diamond cubic Si in Fd-3m, B on Si's site next to a vacancy of Si, charge 0, spin 1/2, about Cs symmetry, nucleus: Si with 4 Si at 2.35 to 2.36 Å, 3.81 Å from the atom with the most spin, mean of 2 alike; PBEsol on HSE06 geometries; Voronoi spin population of the atom 0.032 electrons
4H-silicon carbide, Ni_{Si}, 4H polytype, charge -2, spin 1, on the hexagonal site of Si, about C3v symmetry, nucleus: Si with 4 C at 1.81 to 1.91 Å, 3.05 Å from the atom with the most spin, mean of 3 alike; r²SCAN on HSE06 geometries; Voronoi spin population of the atom 0.008 electrons
monoclinic hafnium oxide in P2_1/c, No. 14, Cu_{Hf}, charge +1, spin 1, about C1 symmetry, nucleus: Hf with 7 O at 2.06 to 2.17 Å, 4.44 Å from the atom with the most spin; r²SCAN on HSE06 geometries (remark: a lower, rearranged state exists; the ground state is unsure); Voronoi spin population of the atom -0.017 electrons
β-silicon nitride in P6_3/m, No. 176, H_{i}-H_{i} pair, charge -1, spin 1/2, about Cs symmetry, nucleus: Si with 4 N at 1.70 to 1.74 Å, 3.13 Å from the atom with the most spin; r²SCAN on HSE06 geometries (remark: this charge is never the stable one); Voronoi spin population of the atom 0.033 electrons